First-principles data

Compound; Space group; System; Theory; Remark; Result
Ga-Zn-O in the amorphous phase (Ga:Zn at. ratio 1:1); -; "O atom (bonded to 2 Ga and 1 Zn; 2.46 Å from the defect) at interstitial H (charge -1; as H on metal; nearest metals Zn at 1.6 Å, Ga at 1.8 Å, Zn at 2.4 Å, Ga at 3.0 Å and Zn at 3.1 Å)"; LAK on r²SCAN geometries; "such values missed their lab check; a learned potential made the glass; usually not the lowest form at this charge"; quadrupole coupling C_Q of ¹⁷O 5.00 MHz
nickel disilicide; Fm-3m, #225; vacancy-mediated migration of ruthenium, on Ni's site, paired with a vacancy of Ni, rich limits set by the pure elements or spontaneous vacancies, ignoring other compounds; RPBE on r²SCAN geometries; "the same calculation in r2SCAN missed its lab check; an upper bound; diffusion in real samples may be far faster"; "activation energy of diffusion with equilibrium vacancies (Ni-rich) 5.73 eV; activation energy of diffusion with equilibrium vacancies (Si-rich) 4.79 eV"
amorphous indium gallium zinc oxide with an atomic ratio of In:Ga:Zn = 2:1:3; -; O atom (bonded to 1 In, 1 Ga and 2 Zn at 1.90 to 2.18 Å), defect-free, quenched sample 5; LAK on r²SCAN geometries; "such values missed their lab check; a learned potential made the glass; the sign means little, as η is near 1"; quadrupole coupling C_Q of ¹⁷O 1.56 MHz
surface step Ru(acac)3* → Ru(acac)2* + acac* on a slab of Ru(0001) carrying 3.1 preadsorbed C2H5 per nm²; -; 1.59 nm² cell, acac: acetylacetonate; r²SCAN+rVV10//rev-vdW-DF2; "the same calculation in rev-vdW-DF2 missed its lab check on clean surfaces' barriers; a lower path may have been missed; only an estimate, as no saddle converged"; activation barrier from the adsorbed reactant 1.56 eV
S_Si defect 5.4 Å beneath the Sc-terminated (010) surface of ScSi; -; axes c < a < b; rev-vdW-DF2; run without spin, though it may be magnetic; "height of S above the clean surface's top atoms -5.07 Å; displacement of S from the lattice site 0.32 Å; distance from S to the nearest Sc 2.54 Å; distance from S to the nearest Si 2.79 Å; Bader charge of S -1.43 e; largest displacement of a host atom 0.13 Å"
cation-codoped polar orthorhombic HfO2 containing Sc (6.25% of cation sites) and P (6.25% of cation sites); -; stress-free, one quasi-random Hf28Sc2P2O64 cell; r²SCAN+rVV10; "not checked against measurements; uncertain, as one strain is very soft"; "Hill bulk modulus 192 GPa; Hill shear modulus 85 GPa"
Si3H8* → SiH3SiHSiH3* + H* on the Si-terminated NbSi2(10-12) surface with 7.8 CH3/nm² preadsorbed; -; 1.53 nm² cell; r²SCAN+rVV10//rev-vdW-DF2; "the same calculation in rev-vdW-DF2 missed its lab check on clean surfaces' barriers; the barrier may be too high, as the path starts above the reactants' lowest state; the surface itself rearranges; the layer rearranges into a higher form than its reference, and a lower one may exist; may include a further rebuilding of the surface; it binds differently on the clean surface"; energy of the transition state less that on the clean surface, both relative to the gas 2.58 eV
fluorine-passivated Ge(100)-2×1 surface with one fluorine atom on each dimer atom; -; "etch step (*Ge)GeF3 + HF(g) → *GeH + GeF4(g) (HF breaking the last Ge-Ge back bond; once the site has reacted with 2 F2), 1.28 nm² cell"; r²SCAN+rVV10; "not checked against measurements; may include the relief of strain in an etched pit; other bonds change too"; "reaction energy (from the separated reactants to the adsorbed products, before desorption) -0.13 eV; desorption energy of the gaseous product 0.60 eV"
amorphous SiO2 film on amorphous InGaZnO4; -; "Zn atom (bonded to 3 O at 2.00 to 2.07 Å and 1 S at 2.56 Å; bonded to the added S; 2.7 Å into the amorphous InGaZnO4 from the interface) at an O vacancy with added S (charge 0; 1.5 Å into the amorphous InGaZnO4 from the interface) in a stack"; PBEsol ΔSCF on HSE06 geometries; "atoms' shifts narrowly missed their lab check; one small model of the interface"; "core-level Zn 2p binding-energy shift (relative to the mean line inside the amorphous InGaZnO4 without the defect) 0.33 eV; initial-state part of the Zn 2p shift (relative to the mean line inside the amorphous InGaZnO4 without the defect) 0.41 eV; final-state (screening) part of the Zn 2p shift (relative to the mean line inside the amorphous InGaZnO4 without the defect) -0.08 eV"
gas-phase abstraction Rh(C2H4)2(acac) + Cl → Rh(CH3C(O)CHC(CH2)O)(C2H4)2 + HCl; -; acac: acetylacetonate; transition-state theory with Eckart tunneling on PBE0-D3(BJ)//ωB97X-D3(BJ); "not checked against measurements; a lower saddle may exist; the pair may be trapped as a complex"; "log10 of the rate constant in cm³ molecule⁻¹ s⁻¹ (100 °C, high-pressure limit) -9.4; log10 of the rate constant in cm³ molecule⁻¹ s⁻¹ (200 °C, high-pressure limit) -9.4; log10 of the rate constant in cm³ molecule⁻¹ s⁻¹ (300 °C, high-pressure limit) -9.4; log10 of the rate constant in cm³ molecule⁻¹ s⁻¹ (400 °C, high-pressure limit) -9.4"
carborundum; F-43m, #216; substitutional V on the Si site at the C core of the Lomer edge dislocation, Burgers vector 1/2⟨110⟩, line along ⟨110⟩, glide plane (001), core structure: 5/7 ring, one defect per 12.3 Å of line; r²SCAN; the crystal between the cell's cores is strongly sheared; "distance from V to its nearest atom (at the core, charge 0) 2.01 Å; Löwdin charge of V (at the core, charge 0) 1.17 e; Hirshfeld moment of V (at the core, charge 0) 1.02 μB; distance of its best site from the core's centre (charge 0) 3.1 Å; excess Voronoi volume of its best site in the clean core (charge 0) 19.8 %"
amorphous indium gallium zinc oxide with an atomic ratio of In:Ga:Zn = 1:3:6; -; "Zn atom (bonded to 4 O; 3.31 Å from the defect) at interstitial H (charge -1; as H on metal; nearest metals Zn at 1.6 Å, Zn at 1.8 Å, Ga at 2.5 Å, Zn at 3.1 Å and Zn at 3.3 Å)"; r²SCAN; "not checked against measurements; a learned potential made the glass; usually not the lowest form at this charge; without the cell's charged background, about 0.2 eV higher per unit of positive charge; with the core hole its sign may differ"; "initial-state Zn 1s binding-energy shift (relative to its element's mean in the defect-free film) -0.02 eV; initial-state Zn 1s binding-energy shift (relative to the same atom without the defect) 0.18 eV"